- alpha-rhombohedral B, (11$\bar{2}$0) in-plane biaxial strain of +0.8%: PBE0 calculated lowest direct band-gap energy E$_{dir}$ 3.149 eV; vs measured: B (amorphous): smallest direct gap = 1.38 eV (film, from spectral dependence of imaginary permittivity, optical constants)
- MnRh$_5$Au$_2$ (I4/mmm): PBEsol+DMFT (remark: not the ground state) maximum PM-phase persistent d-shell moment 3.084 μB, largest unscreened (instantaneous) d-shell local moment 3.403 μB
- NbRu$_2$Al$_6$ (Fmmm): MACE-MPA-0 (machine-learned potential) average volume per atom 15 Å^3/atom
- Ag2HgSnS2Se2 (C2): DFT (r2SCAN) density 5.958 g cm⁻³, mean NN distance 2.516 Å, unit-cell parameter a 8.341 Å, b lattice parameter 12.12 Å, unit-cell parameter c 8.347 Å, angle β between the conventional lattice vectors a and c 90.19 degrees
- Co$_2$NiIr$_2$Al$_5$ (P$\bar{1}$), C2/m ordered phase: DFT (r2SCAN) DOS near E$_F$ (about ±0.4 eV) 0.259 states/eV per atom, DOS spin polarization near E$_F$ 32.49 %, largest atomic spin magnetic moment 0.965 μB, energy per atom referenced to the Cm atomic arrangement -2.755 meV atom⁻¹
- VMnFeMg (F$\bar{4}$3m): DFT (r2SCAN) (remark: doubtful) DOS near E$_F$ (about ±0.4 eV) 0.564 states/eV per atom, DOS spin polarization near E$_F$ -6.57 %, largest atomic spin magnetic moment 3.739 μB
- ScAuGa (P$\bar{6}$m2): DFT (r2SCAN) DOS near E$_F$ (about ±0.2 eV) 0.515 states/eV per atom, Fermi velocity averaged over the Fermi surface 5.214 10⁵ m/s
- MgNb$_2$Pt$_4$Zn (R$\bar{3}$m): r2SCAN+SOC E$_{form}$ -0.6 eV/atom
- Bi$_8$Te$_3$ (R$\bar{3}$m), uniaxial [0001] strain of -2%: rev-vdW-DF2 total energy per atom referenced to zero strain 1.311 meV atom⁻¹, longitudinal stress in uniaxial tension (+) or compression (−) -0.606 GPa
- Sn2SiGe2 (R3m), -1.2% biaxial strain in the (0001) plane: DFT (r2SCAN) unit-cell parameter a 4.179 Å, unit-cell parameter c 52.53 Å, density 5.151 g cm⁻³, mean NN distance 2.532 Å, shortest center-to-vertex distance in the Si coordination polyhedron 2.399 Å, maximum distance from Si to its first-shell neighbors 2.578 Å
- PtCoNi$_2$Si$_8$ (R$\bar{3}$m), under an applied pressure of 6 GPa: r2SCAN-L calculated electronic band gap 0.0 eV
- W$_2$VSnS$_8$ (Imm2), (010) in-plane biaxial strain of -0.75%: r2SCAN+D3(BJ) magnetization M 0.1 μB/atom
- MoMnCrO$_6$ (P312): DFT-PBEsol (remark: not the ground state) DOS near E$_F$ (about ±0.2 eV) 0.525 states/eV per atom, DOS spin polarization near E$_F$ -48.56 %, largest atomic spin magnetic moment 2.441 μB
- Fe$_3$Cu (Pm$\bar{3}$m): BEEF-vdW (remark: doubtful) minimum optical phonon frequency ω$_{min}$ at the Γ point (imaginary modes negative) 184.8 cm^-1
- CsHBr2 (I4/mcm), on the lattice of TlHBr2: DD-RSH-CAM calculated lowest direct band-gap energy E$_{dir}$ 7.659 eV
- Al$_8$N$_4$AsP$_3$ (Cm), uniaxial [010] strain of +0.75%: DFT-PBEsol calculated electronic band gap 0.0 eV